DFT-PBEsol predicts that Ga2AlPBi2 in I-4m2 (remark: without LO-TO splitting) has a highest zone-center phonon frequency of 323 cm⁻¹.

MACE-MPA-0 (machine-learned potential) gives tetragonal PtNiCuAl3 in No. 99 (remark: without LO-TO splitting) a highest zone-center phonon frequency of 329 cm⁻¹.

DFT-PBEsol predicts that Zr2Ti2GeSi in P4mm (-1% biaxial strain in the (001) plane) (remark: without LO-TO splitting) has a highest zone-center phonon frequency of 349 cm⁻¹.

DFT-r2SCAN predicts that monoclinic SrP3 in No. 12 (remark: without LO-TO splitting) has a highest zone-center phonon frequency of 455 cm⁻¹.

DFT-HSE06 predicts that hexagonal Ti6InGa in No. 187 (remark: without LO-TO splitting) has a highest zone-center phonon frequency of 295 cm⁻¹.

DFT-r2SCAN predicts that monoclinic Sr2CN2BrI in No. 8 (lattice fixed to that of Ba2CN2BrI) (remark: without LO-TO splitting) has a highest zone-center phonon frequency of 1988 cm⁻¹.

rev-vdW-DF2 gives trigonal Na2O in No. 164 (remark: without LO-TO splitting) a highest zone-center phonon frequency of 346 cm⁻¹.

DFT-PBEsol gives orthorhombic YRuCu in No. 74 (under biaxial strain of -1% in the (001) plane) (remark: without LO-TO splitting) a highest zone-center phonon frequency of 272 cm⁻¹.

DFT-r2SCAN predicts that tetragonal PbSnSe2 in No. 123 (remark: without LO-TO splitting) has a highest zone-center phonon frequency of 90 cm⁻¹.

DFT-PBEsol gives orthorhombic NbTi3C4 in No. 47 (remark: without LO-TO splitting) a highest zone-center phonon frequency of 708 cm⁻¹.

HSEsol gives tetragonal Cu3AgCl4 in No. 121 (under biaxial strain of +1.6% in the (001) plane) (remark: without LO-TO splitting) a highest zone-center phonon frequency of 243 cm⁻¹.

DFT-r2SCAN gives cubic Fe2CoSi in No. 216 (lattice fixed to that of Fe2CoGe) (remark: without LO-TO splitting) a highest zone-center phonon frequency of 303 cm⁻¹.

DFT-r2SCAN predicts that monoclinic Li3AlGa2O6 in No. 12 (remark: without LO-TO splitting) has a highest zone-center phonon frequency of 619 cm⁻¹.

DFT-r2SCAN gives tetragonal Al2TeSe4 in No. 87 (under biaxial strain of -1% in the (001) plane) (remark: without LO-TO splitting) a highest zone-center phonon frequency of 418 cm⁻¹.

DFT-PBEsol predicts that trigonal MgCdSnS3 in No. 156 (remark: without LO-TO splitting) has a highest zone-center phonon frequency of 289 cm⁻¹.

BEEF-vdW gives trigonal In2NP in No. 156 (remark: without LO-TO splitting) a highest zone-center phonon frequency of 500 cm⁻¹.